formula	symmetry	case	functional	remark	result
trigonal Mo2W	P-3m1, No. 164	Nb on the W site (NbW), 16.7% niobium-substituted, +1.2% equibiaxial strain in (0001) ∥ cubic {111}	DFT (PBEsol)	-	density of states within about 0.4 eV of the Fermi level 0.549 states/eV per atom
orthorhombic Li3Sc	Immm, No. 71	-	DFT (PBEsol)	-	density of states within about 0.4 eV of the Fermi level 0.899 states/eV per atom; Drude plasma energy (mean over directions) 2.811 eV; resistivity times mean free path, ρλ (mean over directions) 17.35 10⁻¹⁶ Ω m²; energy of mixing from Sc and Li in the P63/mmc structure 191.3 meV/atom
orthorhombic CGe2Si5	Pmm2, No. 25	neutral vacancy on the Si sublattice (VSi) (site 3 of 3), 32-atom simulation cell	r2SCAN meta-GGA	-	density of states within about 0.4 eV of the Fermi level 0.174 states/eV per atom
Au5Sn	R32	-	DFT (PBE)	doubtful	density of states within about 0.4 eV of the Fermi level 0.269 states/eV per atom
tetragonal Ba2NbO6Ru	P4/mmm, No. 123	N on the O site (NO) (next to 2 Nb), 16.7% N substitution	DFT (PBE)	doubtful	density of states within about 0.4 eV of the Fermi level 0.335 states/eV per atom; net spin moment of the cell 1.943 μB; largest spin moment on one atom 1.289 μB
orthorhombic MoS8VW2	Pmm2, No. 25	-	DFT-LDA	-	density of states within about 0.4 eV of the Fermi level 0.233 states/eV per atom
D019 Fe3Ga	P6_3/mmc, No. 194	Cd on the Ga site (CdGa), 1 out of 6	DFT (PBEsol)	-	density of states within about 0.4 eV of the Fermi level 0.777 states/eV per atom; spin polarisation near the Fermi level -13.99 %; net spin moment of the cell 39.12 μB; largest spin moment on one atom 2.212 μB
NiTeSe	P3m1	-	r2SCAN+D3(BJ)	-	density of states within about 0.4 eV of the Fermi level 0.448 states/eV per atom